1. TlTcHBr6 (space group P1): r²SCAN+rVV10 average atomic basin volume of thallium from Bader analysis 31.7 Å3, average atomic basin volume of technetium from Bader analysis 13.9 Å3, average atomic basin volume of hydrogen from Bader analysis 3.5 Å3, average atomic basin volume of bromine from Bader analysis 34.3 Å3
2. La3Ti2TaO11 (space group Pmc21): DFT (r2SCAN) average atomic basin volume of lanthanum from Bader analysis 18.0 Å3, average atomic basin volume of titanium from Bader analysis 6.9 Å3, average atomic basin volume of tantalum from Bader analysis 9.0 Å3, average atomic basin volume of oxygen from Bader analysis 13.2 Å3
3. tetragonal HfCu4Si2 (space group P4_2/mnm): DFT (r2SCAN) average atomic basin volume of hafnium from Bader analysis 14.1 Å3, average atomic basin volume of copper from Bader analysis 12.1 Å3, average atomic basin volume of silicon from Bader analysis 15.3 Å3
4. monoclinic Mg3FeO4 (space group C2/m): r²SCAN+U average atomic basin volume of magnesium from Bader analysis 4.5 Å3, average atomic basin volume of iron from Bader analysis 9.1 Å3, average atomic basin volume of oxygen from Bader analysis 13.5 Å3